[r²SCAN] HfZrRh2Sb2 (R3m), 600 K: κL ∥ a (within one 100 nm grain) = 4.9 W/mK, lattice thermal conductivity along the b axis within a single 100 nm grain = 4.9 W/mK, intragrain lattice thermal conductivity along c for a grain size of 100 nm = 4.4 W/mK
[r²SCAN] CuRu2(P2O7)2 (P-1), at 300 K: κL ∥ a (within one 100 nm grain) = 3.7 W/mK, lattice thermal conductivity along the b axis within a single 100 nm grain = 3.7 W/mK, intragrain lattice thermal conductivity along c for a grain size of 100 nm = 2.6 W/mK
[r2SCAN+U] Cr2TiO4 (I4_1/amd), 600 K: κL ∥ a (within one 100 nm grain) = 5.0 W/mK, lattice thermal conductivity along the b axis within a single 100 nm grain = 5.0 W/mK, intragrain lattice thermal conductivity along c for a grain size of 100 nm = 0.79 W/mK
[r²SCAN] LiCaGaN2 (P21/c), at 300 K: κL ∥ a (within one 100 nm grain) = 4.8 W/mK, lattice thermal conductivity along the b axis within a single 100 nm grain = 4.4 W/mK, intragrain lattice thermal conductivity along c for a grain size of 100 nm = 5.9 W/mK
[r²SCAN] tetragonal garnet CaGeO3, 300 K: κL ∥ a (within one 100 nm grain) = 3.3 W/mK, lattice thermal conductivity along the b axis within a single 100 nm grain = 3.3 W/mK, intragrain lattice thermal conductivity along c for a grain size of 100 nm = 3.2 W/mK
[r²SCAN] IrS2 (Pnma), at 600 K: κL ∥ a (within one 100 nm grain) = 3.3 W/mK, lattice thermal conductivity along the b axis within a single 100 nm grain = 14 W/mK, intragrain lattice thermal conductivity along c for a grain size of 100 nm = 4.2 W/mK
[r2SCAN+rVV10] CrPSeS3 (C2/m), at 600 K: κL ∥ a (within one 100 nm grain) = 4.8 W/mK, lattice thermal conductivity along the b axis within a single 100 nm grain = 3.1 W/mK, intragrain lattice thermal conductivity along c for a grain size of 100 nm = 0.62 W/mK
[r²SCAN] SrVTeO6 (P-31c), 600 K: κL ∥ a (within one 100 nm grain) = 2.1 W/mK, lattice thermal conductivity along the b axis within a single 100 nm grain = 2.1 W/mK, intragrain lattice thermal conductivity along c for a grain size of 100 nm = 1.2 W/mK
[r²SCAN] ZnO (R3m), 300 K: κL ∥ a (within one 100 nm grain) = 20 W/mK, lattice thermal conductivity along the b axis within a single 100 nm grain = 20 W/mK, intragrain lattice thermal conductivity along c for a grain size of 100 nm = 18 W/mK
[r2SCAN+rVV10] AgGaTeSe (I2_12_12_1), 300 K: κL ∥ a (within one 100 nm grain) = 0.52 W/mK, lattice thermal conductivity along the b axis within a single 100 nm grain = 0.58 W/mK, intragrain lattice thermal conductivity along c for a grain size of 100 nm = 0.51 W/mK
[r²SCAN] FeCo2B (Pnma), at 600 K (remark: metallic, and in good metals electrons carry most of the heat; the lattice part leaves out scattering by electrons, so may be too high): κL ∥ a (within one 100 nm grain) = 4.0 W/mK, lattice thermal conductivity along the b axis within a single 100 nm grain = 4.5 W/mK, intragrain lattice thermal conductivity along c for a grain size of 100 nm = 3.4 W/mK
[r²SCAN] Cr3C2 (Pnma), 300 K (remark: metallic, and in good metals electrons carry most of the heat; the lattice part leaves out scattering by electrons, so may be too high): κL ∥ a (within one 100 nm grain) = 8.1 W/mK, lattice thermal conductivity along the b axis within a single 100 nm grain = 18 W/mK, intragrain lattice thermal conductivity along c for a grain size of 100 nm = 6.9 W/mK
[r2SCAN+rVV10] GeSeS (P2_1/c), 300 K: κL ∥ a (within one 100 nm grain) = 0.84 W/mK, lattice thermal conductivity along the b axis within a single 100 nm grain = 1.8 W/mK, intragrain lattice thermal conductivity along c for a grain size of 100 nm = 2.9 W/mK
[r2SCAN+rVV10] RbAgZrSeS2 (P2_1/m), 300 K: κL ∥ a (within one 100 nm grain) = 0.52 W/mK, lattice thermal conductivity along the b axis within a single 100 nm grain = 1.5 W/mK, intragrain lattice thermal conductivity along c for a grain size of 100 nm = 0.65 W/mK
[r2SCAN+rVV10] InS (C2/m), 300 K: κL ∥ a (within one 100 nm grain) = 5.1 W/mK, lattice thermal conductivity along the b axis within a single 100 nm grain = 4.2 W/mK, intragrain lattice thermal conductivity along c for a grain size of 100 nm = 1.6 W/mK
[r²SCAN] ScTaSi2O8 (I-4m2), 300 K: κL ∥ a (within one 100 nm grain) = 8.8 W/mK, lattice thermal conductivity along the b axis within a single 100 nm grain = 8.8 W/mK, intragrain lattice thermal conductivity along c for a grain size of 100 nm = 10 W/mK